| Formula | Space group | Method | Formation energy from the elements [eV atom⁻¹] |
|---|---|---|---|
| Ba2La2NbAs5 | P-1 | DFT-r2SCAN | -1.24 |